FeNi2 (Cmmm) by DFT (LDA) -> formation energy from the elements -0.04 eV per atom
F12 Ga1 Rb4 V1 (P-3m1), ε = +3% along [0001], all other strain components zero by DFT-PBEsol -> lowest zone-centre optic mode frequency (negative when imaginary) 22.24 cm-1, relative permittivity ε_r (electronic contribution, averaged over directions) 2.208
Ge1 Ni2 Si3 Ti2 (Pm), +3% isotropic strain within the (001) plane by DFT-r2SCAN -> DOS within ~0.2 eV of E_F 0.610 states/eV per atom
HfZr (P-6m2) by MS2 -> DOS within ~0.2 eV of E_F 0.811 states/eV per atom, mean carrier speed at the Fermi energy 3.516 10⁵ m/s
LuLaCrGa6 (F-43m) by PET-OMat-S (machine-learned potential) (remark: without LO-TO splitting) -> highest phonon wavenumber at q = 0 (without LO–TO splitting) 251 cm-1
Pd1 Pt1 Si4 Ti2 (Pm), cell parameters taken from Ti2PdNiSi4 by DFT-PBEsol -> mean NN distance 2.422 Å, average distance from the Pt site to its 9 nearest neighbors 2.546 Å
C2 Sb1 V1 (P6_3mc) by DFT (LDA) -> formation energy from the elements 0.86 eV per atom
silica (I4_1/amd) by r²SCAN+D4 -> ΔE relative to P41212 169.5 meV per atom
Hf1 Nb3 O8 (Immm) by DFT-PBE -> average volume per atom 12.2 A^3/atom
Hf3ZrS6Se2 (Cm), +2.4% biaxial strain in the (100) plane by MACE-MPA-0+D3(BJ) (machine-learned potential) -> average volume per atom 23.1 A^3/atom
Se5 Sn1 Te3 W3 (Pm) by PBE+D3(BJ) -> formation energy from the elements -0.16 eV per atom
Mo2 Nb2 S1 Se7 (P3m1), -0.8% [1-100] uniaxial strain by DFT (LDA) -> DOS within ~0.4 eV of E_F 0.386 states/eV per atom
SnSi3 (R3m), +1.5% biaxial strain in the (0001) plane by SevenNet-0 (machine-learned potential) -> ΔE vs. the undeformed cell 3.894 meV per atom, average in-plane normal stress (+ tensile, − compressive) 1.742 GPa
Al1 As6 Ga1 Sc4 (P3m1) by MACE-MPA-0 (machine-learned potential) -> formation energy from the elements -0.70 eV per atom
Cu1 La1 S1 Te1 (P2_1/c), +1.5% equibiaxial strain in (010), other strain components zero by DFT-r2SCAN -> average electron effective mass 0.40 m_e
Ni3 O5 Zn2 (R-3m), ferromagnetic by LAK (remark: doubtful: it includes the strain energy of another functional's geometry) -> formation energy from the elements -1.49 eV per atom